First-principles data

Calculations on the gas-phase addition MoOCl4 + HI → Mo(OH)Cl4I with transition-state theory with Eckart tunneling on CCSD(T)//ωB97X-D3(BJ) (remark: not checked against measurements; may be far slower at low pressure; its basis overbinds saddles with such heavy atoms, so the barrier is probably too low) yield a common logarithm of the high-pressure limiting rate coefficient in cm³ molecule⁻¹ s⁻¹ at 100 °C of -28.6, a common logarithm of the high-pressure limiting rate coefficient in cm³ molecule⁻¹ s⁻¹ at 200 °C of -25.4, a common logarithm of the high-pressure limiting rate coefficient in cm³ molecule⁻¹ s⁻¹ at 300 °C of -23.3 and a common logarithm of the high-pressure limiting rate coefficient in cm³ molecule⁻¹ s⁻¹ at 400 °C of -21.8. Calculations on cubic perovskite HgCsCl$_3$ (crystal structure from r2SCAN) with r²SCAN with spin–orbit coupling + Boltzmann transport with a constant mean free path (remark: the same calculation in r2SCAN missed its lab check; without dispersion, so weakly bound layers or chains may lie too far apart; its Fermi surface is small, so slight doping could change this greatly; it has a gap, or nearly one, in some functional, so may be no metal; may not be converged) yield a low-field ordinary Hall constant at 295 K (positive if hole-like) of 95.1 ×10⁻¹⁰ m³/C.